Calculated properties

Formula  Case  Theory  Remark  Pressure coefficient of the energy separation from the VBM up to the (-2/-3) level [meV/GPa]  Pressure derivative of the (-2/-3) level depth below the conduction-band minimum [meV/GPa]
B4 zinc(II) oxide  vacancy-Li pair (v_Zn–Li_Zn), ground-state structure at each charge state q  HSE06  the pair may not be bound; an unsure charge correction; its two charges lie on unlike sites or axes; not checked against measurements  8  8